DFT results

At the r²SCAN+rVV10 level, monoclinic Ge1 S1 Se1 in P21/c (at 600 K) shows a κL,a of 0.57 W m-1 K-1, a κ_lat (b axis) of 1.1 W m-1 K-1 and a lattice thermal conductivity κl in the c direction of 2.0 W m-1 K-1.
At the r²SCAN+rVV10 level, hexagonal S1 Se1 Sn1 in P63mc (at 600 K) shows a lattice component of thermal conductivity (κl) of 3.7 W m-1 K-1, a phonon thermal conductivity of the isotopically pure crystal of 3.8 W m-1 K-1, a lattice thermal conductivity κL for 100 nm grains of 2.8 W m-1 K-1, a phonon thermal diffusivity of 2.3 mm²/s, an isochoric heat capacity Cv of 1.66 MJ/(m³ K) and an anharmonic phonon linewidth as a percentage of phonon frequency (weighted by heat capacity) of 4.6.
At the r²SCAN level, trigonal yttrium oxide fluoride (at 600 K) shows a lattice component of thermal conductivity (κl) of 3.8 W m-1 K-1, a phonon thermal conductivity of the isotopically pure crystal of 3.8 W m-1 K-1, a lattice thermal conductivity κL for 100 nm grains of 3.2 W m-1 K-1, a phonon thermal diffusivity of 1.3 mm²/s, an isochoric heat capacity Cv of 3.00 MJ/(m³ K) and an anharmonic phonon linewidth as a percentage of phonon frequency (weighted by heat capacity) of 5.8.
According to r²SCAN+rVV10, orthorhombic Ba1 La2 Se4 in Pnma (at 300 K) has a lattice component of thermal conductivity (κl) of 1.5 W m-1 K-1, a phonon thermal conductivity of the isotopically pure crystal of 1.5 W m-1 K-1, a lattice thermal conductivity κL for 100 nm grains of 1.2 W m-1 K-1, a phonon thermal diffusivity of 1.1 mm²/s, an isochoric heat capacity Cv of 1.30 MJ/(m³ K) and an anharmonic phonon linewidth as a percentage of phonon frequency (weighted by heat capacity) of 1.4.
According to r²SCAN, monoclinic Lu1 O6 Y3 in C2 (at 300 K) has a κL,a of 10 W m-1 K-1, a κ_lat (b axis) of 9.8 W m-1 K-1 and a lattice thermal conductivity κl in the c direction of 9.9 W m-1 K-1.
According to r²SCAN+rVV10, YPSe3S in P-1 (at 300 K) has a lattice component of thermal conductivity (κl) of 0.95 W m-1 K-1, a phonon thermal conductivity of the isotopically pure crystal of 0.96 W m-1 K-1, a lattice thermal conductivity κL for 100 nm grains of 0.76 W m-1 K-1, a phonon thermal diffusivity of 0.66 mm²/s, an isochoric heat capacity Cv of 1.44 MJ/(m³ K) and an anharmonic phonon linewidth as a percentage of phonon frequency (weighted by heat capacity) of 3.7.
At the r²SCAN level, tetragonal B1 P1 Si2 in I-42d (at 600 K) shows a κL,a of 68 W m-1 K-1, a κ_lat (b axis) of 68 W m-1 K-1 and a lattice thermal conductivity κl in the c direction of 69 W m-1 K-1.
At the r²SCAN+rVV10 level, orthorhombic As1 Ca1 Sb1 Sr1 Zn1 in Cmc21 (at 600 K) shows a lattice component of thermal conductivity (κl) of 1.0 W m-1 K-1, a phonon thermal conductivity of the isotopically pure crystal of 1.0 W m-1 K-1, a lattice thermal conductivity κL for 100 nm grains of 0.85 W m-1 K-1, a phonon thermal diffusivity of 0.66 mm²/s, an isochoric heat capacity Cv of 1.53 MJ/(m³ K) and an anharmonic phonon linewidth as a percentage of phonon frequency (weighted by heat capacity) of 5.3.
According to r²SCAN, MgTi4(PO4)6 in R-3 (at 300 K) has a lattice component of thermal conductivity (κl) of 3.0 W m-1 K-1, a phonon thermal conductivity of the isotopically pure crystal of 3.0 W m-1 K-1, a lattice thermal conductivity κL for 100 nm grains of 2.4 W m-1 K-1, a phonon thermal diffusivity of 1.4 mm²/s, an isochoric heat capacity Cv of 2.13 MJ/(m³ K) and an anharmonic phonon linewidth as a percentage of phonon frequency (weighted by heat capacity) of 2.7.
According to r²SCAN, inverse spinel magnesium indate in P4122 (at 600 K) has a lattice component of thermal conductivity (κl) of 6.8 W m-1 K-1, a phonon thermal conductivity of the isotopically pure crystal of 6.8 W m-1 K-1, a lattice thermal conductivity κL for 100 nm grains of 3.6 W m-1 K-1, a phonon thermal diffusivity of 2.2 mm²/s, an isochoric heat capacity Cv of 3.09 MJ/(m³ K) and an anharmonic phonon linewidth as a percentage of phonon frequency (weighted by heat capacity) of 2.9.
According to r²SCAN+rVV10, Bi2TeS2 in R3m (at 300 K) has a lattice component of thermal conductivity (κl) of 1.7 W m-1 K-1, a phonon thermal conductivity of the isotopically pure crystal of 1.7 W m-1 K-1, a lattice thermal conductivity κL for 100 nm grains of 1.2 W m-1 K-1, a phonon thermal diffusivity of 1.2 mm²/s, an isochoric heat capacity Cv of 1.39 MJ/(m³ K) and an anharmonic phonon linewidth as a percentage of phonon frequency (weighted by heat capacity) of 4.6.
According to r²SCAN, monoclinic O6 Sr2 Ta1 Yb1 in P21/c (at 300 K) has a κL,a of 3.5 W m-1 K-1, a κ_lat (b axis) of 3.6 W m-1 K-1 and a lattice thermal conductivity κl in the c direction of 3.6 W m-1 K-1.
According to r²SCAN+rVV10, BaCaMgP2 in Cmc21 (at 300 K) has a lattice component of thermal conductivity (κl) of 2.9 W m-1 K-1, a phonon thermal conductivity of the isotopically pure crystal of 3.0 W m-1 K-1, a lattice thermal conductivity κL for 100 nm grains of 2.0 W m-1 K-1, a phonon thermal diffusivity of 2.0 mm²/s, an isochoric heat capacity Cv of 1.46 MJ/(m³ K) and an anharmonic phonon linewidth as a percentage of phonon frequency (weighted by heat capacity) of 1.6.
According to r²SCAN, monoclinic Ca2 N8 Si5 in Cc (at 600 K) has a κL,a of 4.0 W m-1 K-1, a κ_lat (b axis) of 2.9 W m-1 K-1 and a lattice thermal conductivity κl in the c direction of 4.2 W m-1 K-1.
At the r²SCAN level, orthorhombic Cr1 Mg1 S4 Sc1 in Imma (at 600 K) shows a lattice component of thermal conductivity (κl) of 6.1 W m-1 K-1, a phonon thermal conductivity of the isotopically pure crystal of 6.2 W m-1 K-1, a lattice thermal conductivity κL for 100 nm grains of 3.7 W m-1 K-1, a phonon thermal diffusivity of 3.1 mm²/s, an isochoric heat capacity Cv of 1.98 MJ/(m³ K) and an anharmonic phonon linewidth as a percentage of phonon frequency (weighted by heat capacity) of 2.0.
According to r²SCAN, trigonal F6 K1 Na1 Th1 in P-3 (at 300 K) has a κL,a of 1.4 W m-1 K-1, a κ_lat (b axis) of 1.4 W m-1 K-1 and a lattice thermal conductivity κl in the c direction of 0.83 W m-1 K-1.